Within LDA, a 2D sheet of Sb4TeS5 is found to have a mixing energy relative to isostructural Sb2Te3 and Sb2S3 sheets of 23.83 meV atom⁻¹.